{"compound": "CuHgMn2O6", "space_group": "No. 2", "system": "temperature: 300, grain: 20", "method": "HSE", "four-phonon scattering rate normalized to the total rate for heat-carrying phonons at room temperature (BTE at the HSE06 level) [%]": 8.5, "Λ_50 at room temperature (phonon BTE, HSE06) [nm]": 17.5}
{"compound": "Ba2IrO5", "space_group": "No. 62", "system": "temperature: 300", "method": "HSE", "four-phonon scattering rate normalized to the total rate for heat-carrying phonons at room temperature (BTE at the HSE06 level) [%]": 16.3, "Λ_50 at room temperature (phonon BTE, HSE06) [nm]": 6.9}
{"compound": "BaMn2O(PO4)2", "space_group": "No. 5", "system": "temperature: 300", "method": "HSE", "four-phonon scattering rate normalized to the total rate for heat-carrying phonons at room temperature (BTE at the HSE06 level) [%]": 8.6, "Λ_50 at room temperature (phonon BTE, HSE06) [nm]": 15.7}
{"compound": "barium tetragermanate-type BaSi4O9", "space_group": "No. 150", "system": "temperature: 300", "method": "HSE", "four-phonon scattering rate normalized to the total rate for heat-carrying phonons at room temperature (BTE at the HSE06 level) [%]": 6.5, "Λ_50 at room temperature (phonon BTE, HSE06) [nm]": 16.8}
{"compound": "MnCrF5", "space_group": "No. 15", "system": "temperature: 300", "method": "HSE", "four-phonon scattering rate normalized to the total rate for heat-carrying phonons at room temperature (BTE at the HSE06 level) [%]": 25.3, "Λ_50 at room temperature (phonon BTE, HSE06) [nm]": 2.4}
{"compound": "Ca2MnSnO6", "space_group": "P21/c", "system": "temperature: 300", "method": "HSE", "four-phonon scattering rate normalized to the total rate for heat-carrying phonons at room temperature (BTE at the HSE06 level) [%]": 9.4, "Λ_50 at room temperature (phonon BTE, HSE06) [nm]": 33.2}
{"compound": "Cu2CoSiO5", "space_group": "No. 12", "system": "temperature: 300", "method": "HSE", "four-phonon scattering rate normalized to the total rate for heat-carrying phonons at room temperature (BTE at the HSE06 level) [%]": 19.2, "Λ_50 at room temperature (phonon BTE, HSE06) [nm]": 33.7}
{"compound": "FeCrWO6", "space_group": "No. 102", "system": "temperature: 300", "method": "HSE", "four-phonon scattering rate normalized to the total rate for heat-carrying phonons at room temperature (BTE at the HSE06 level) [%]": 8.8, "Λ_50 at room temperature (phonon BTE, HSE06) [nm]": 60.3}
{"compound": "NiHfBr6", "space_group": "P-31c", "method": "HSE06+D3", "four-phonon scattering rate normalized to the total rate for heat-carrying phonons at room temperature (BTE at the HSE06 level) [%]": 7.9, "Λ_50 at room temperature (phonon BTE, HSE06) [nm]": 22.0}
{"compound": "NiCO3", "space_group": "R-3c", "system": "temperature: 300", "method": "HSE", "four-phonon scattering rate normalized to the total rate for heat-carrying phonons at room temperature (BTE at the HSE06 level) [%]": 6.8, "Λ_50 at room temperature (phonon BTE, HSE06) [nm]": 21.5}
{"compound": "Ba2CuTeO6", "space_group": "I4/mmm", "system": "temperature: 300, grain: 20", "method": "HSE", "four-phonon scattering rate normalized to the total rate for heat-carrying phonons at room temperature (BTE at the HSE06 level) [%]": 21.5, "Λ_50 at room temperature (phonon BTE, HSE06) [nm]": 5.2}
{"compound": "MnSO4", "space_group": "No. 63", "system": "temperature: 300", "method": "HSE", "four-phonon scattering rate normalized to the total rate for heat-carrying phonons at room temperature (BTE at the HSE06 level) [%]": 16.0, "Λ_50 at room temperature (phonon BTE, HSE06) [nm]": 8.2}